{"compound": "Cs2As2P", "space_group": "Fmmm", "method": "PET-OMat-S (machine-learned potential)", "remark": "doubtful: the cell and its end members may not have kept one structure", "E_mix (ref. Cs2As3 and Cs2P3, both Fmmm) [meV atom⁻¹]": 18.50}
{"compound": "BaSr2CaTe4", "space_group": "P2/m", "system": "Cl atom occupying a Te lattice site (Cl(Te)) (next to 2 Ba, 1 Ca and 3 Sr), 1 in 16", "method": "DFT-PBEsol", "substitution energy [eV]": -0.50}
{"compound": "ZrW2CrMo2N6", "space_group": "P312", "method": "DFT-r2SCAN", "remark": "doubtful: it includes the strain energy of another functional's geometry", "E_mix (ref. ZrW2Mo3N6 and ZrW2Cr3N6, both P312) [meV atom⁻¹]": 54.31}
{"compound": "Nb4O5", "space_group": "P42/nmc", "system": "Bi substituting for Nb, 1 in 16", "method": "optPBE-vdW", "remark": "doubtful: it includes the strain energy of another functional's geometry", "substitution energy [eV]": 4.60}
{"compound": "MnFeS3", "space_group": "P21/m", "system": "(010) surface plane, 4.8 Å film", "method": "DFT-r2SCAN", "remark": "doubtful", "work function [eV]": 5.34}
{"compound": "MgSc2Al9", "space_group": "P4/mmm", "system": "neutral Sc vacancy, 48-atom cell, from the pure elements", "method": "DFT-HSE06", "remark": "doubtful: it includes the strain energy of another functional's geometry", "energy of formation [eV]": 2.28}
{"compound": "Ba5InAl5", "space_group": "P-6m2", "system": "Sn atom occupying an Al lattice site (Sn(Al)) (4-fold site), 1 in 15", "method": "rev-vdW-DF2", "remark": "doubtful: it includes the strain energy of another functional's geometry", "substitution energy [eV]": -0.32}
{"compound": "Y3ScO6", "space_group": "Cmc21", "system": "neutral missing Sc atom (v(Sc)), 40-atom cell, from the pure elements", "method": "DFT-PBEsol", "energy of formation [eV]": 12.17}
{"compound": "Be2Si2P3As", "space_group": "C2", "method": "TM", "calculated widest gap in the density of states around EF [eV]": 1.027, "calculated ε(lowest unoccupied) − ε(highest occupied) [eV]": 1.027}
{"compound": "HfZrSn2Se8", "space_group": "P-1", "method": "rVV10", "remark": "doubtful: it relaxed to a cell whose proportions differ from the given one's by over 8%", "formation enthalpy [eV/atom]": -0.74}
{"compound": "zinc-blende AlN", "system": "Ru atom occupying an Al lattice site (Ru(Al)), 6.25% Ru", "method": "DFT (LDA)", "remark": "doubtful: the moment doesn't fit the electron count, so bands are partly filled on this k-mesh", "total magnetic moment per cell [Bohr magnetons]": 0.783, "largest atomic spin magnetic moment [Bohr magnetons]": 0.347}
{"compound": "Mg2LaSi2", "space_group": "I4/mmm", "system": "As atom occupying a Si lattice site (As(Si)), 10% As", "method": "DFT-PBEsol", "DOS near EF (about ±0.4 eV) [states/eV per atom]": 0.418}